α-tungsten carbide | AM05 | D(E) averaged from about 0.4 eV below to about 0.4 eV above EF: 0.161 states/eV per atom